Simulation summary

| Formula | Case | Method | Remark | Result |
|---|---|---|---|---|
| clean TiN(100) surface | reaction Ru(chd)(CO)3 → C9H7O3Ru* + H* (by C-H scission, on the surface's metal atoms; Ru(chd)(CO)3 = tricarbonyl(1,3-cyclohexadiene)ruthenium) at a full inhibitor layer of ethanol (bound by EtOH → C2H5O* + ½ H2; 6.7 per nm²), 1.78 nm² cell, gas at 10 Pa | transition-state theory on optB88-vdW//r2SCAN+rVV10 | not checked against measurements; from a constrained structure, not a true saddle; its electronic state is in doubt; with estimated vibrations | Arrhenius activation energy of the surface reaction starting from the adsorbed state at 250 °C 3.54 eV; log10 of the surface reaction rate constant relative to the adsorbed state, k in s⁻¹, T = 250 °C -21.8 |
| MoO2(acac)2-exposed amorphous TiO2 (4.1 OH·nm⁻²) carrying O-MoO2(acac)* from reaction with O-H*, with Hacac released | reaction MoO2(acac)* + H2 → (MoO2(acac)·H2)* (with its H-H bond parted), 1.46 nm² cell | rev-vdW-DF2//r2SCAN+rVV10 | not checked against measurements; one patch of a glass that a learned potential made; the precursor's own reaction is doubtful | transition-state energy relative to the adsorbed state 1.98 eV; TS energy relative to separated reactants 1.89 eV |
| Si0.5Ge0.5(100)-(2×1) with the dangling bond of each dimer atom saturated by one H | reaction Si-H* + SiCl4 → Si-Cl* + SiHCl3, 1.22 nm² cell | rev-vdW-DF2//r2SCAN+rVV10 | r2SCAN+rVV10 missed its lab check on barriers; one random arrangement of the alloy | transition-state energy relative to the adsorbed state 1.46 eV; TS energy relative to separated reactants 1.16 eV |
| amorphous SiO2 with 4.1 OH per nm² | reaction O-H* + CoCp(CO)2 → O-Co(CO)2* + CpH (CoCp(CO)2 = dicarbonyl(cyclopentadienyl)cobalt) at a full inhibitor layer of acetic acid (bound by AcOH + OH* → C2H3O2* + H2O; 3.4 per nm²), less one molecule per cell,, 1.45 nm² cell | optB88-vdW//r2SCAN+rVV10 | not checked against measurements; one patch of a glass that a learned potential made; the slab has a lower form | TS energy relative to separated reactants 1.17 eV; transition-state energy relative to the adsorbed state 1.98 eV; inhibitor-induced shift in transition-state energy (inhibited minus uninhibited surface, each at its best site) 0.38 eV; reaction energy to the adsorbed products, relative to the separated reactants 0.35 eV; overall reaction energy, separated reactants to separated products 1.13 eV |